Calculated properties

Within r2SCAN, Ir2ZnB2 (I4/mmm) is found to have a formation energy of -0.25 eV per atom.
Within r2SCAN, fluorite-type cobalt disilicide (Fm-3m) is found to have a formation energy of -0.40 eV per atom. Experiment gives it a formation enthalpy of -24.6 kcal/mol (298 K).
Within PBE, CeRe2 (Fd-3m) is found to have a formation energy of -0.02 eV per atom.
AgCuZnCl4 (I-4) was studied in r2SCAN, where its formation energy equals -0.92 eV per atom.
Within r2SCAN, fergusonite LaNbO4 (C2/c) is found to have a formation energy of -3.42 eV per atom.
Cs2Sn2S3 (I2_13) was studied in r2SCAN+rVV10, where its formation energy equals -0.92 eV per atom.
Within r2SCAN, CaNd2N2Se (P6_3/mmc) is found to have a formation energy of -1.68 eV per atom.
Ba2CdO2Br2 (C2/m) was studied in r2SCAN+rVV10, where its formation energy equals -2.34 eV per atom.
KLiBi2O6 (R3) was studied in HSE06+D3, where its formation energy equals -1.18 eV per atom.
Within PBE0, gahnite (zinc aluminate) is found to have a formation energy of -2.78 eV per atom. Experimentally, it has a formation enthalpy of -2067 kJ/mol (cubic).
baddeleyite-type scandium oxide fluoride was studied in r2SCAN+D4, where its formation energy equals -4.13 eV per atom.
NbS2Cl2 (C2/m) was studied in HSE06+D3, where its formation energy equals -1.20 eV per atom.
Cu2CdI4 (I-42m) was studied in HSE06+D3, where its formation energy equals -0.43 eV per atom.
Pd3AuGa4 (R3) was studied in PBE, where its formation energy equals -0.53 eV per atom.
Within r2SCAN, RbNaO2 (P63/mmc) is found to have a formation energy of -1.15 eV per atom.
α-Zr(HPO3)2 (P-3) was studied in r2SCAN, where its formation energy equals -2.31 eV per atom.
Within r2SCAN, Ni9Sb4As6 (P2_1/m) is found to have a formation energy of -0.24 eV per atom.
Within r2SCAN, W3MoC4 (P-6m2) is found to have a formation energy of -0.17 eV per atom.
Within r2SCAN, BaPbTi2O6 (P4mm) is found to have a formation energy of -2.98 eV per atom.
TlAsO2 (Cc) was studied in r2SCAN+rVV10, where its formation energy equals -1.12 eV per atom.
Within r2SCAN+rVV10, Ba2Ca(O2)3 (Immm) is found to have a formation energy of -2.12 eV per atom.
Within r2SCAN+rVV10, CaCd2Sb2 (P-3m1) is found to have a formation energy of -0.58 eV per atom.
BaRu2Sb2 (I4/mmm) was studied in r2SCAN+rVV10, where its formation energy equals -0.52 eV per atom.
CsPt2Au (P6_3/mmc) was studied in r2SCAN, where its formation energy equals -0.22 eV per atom.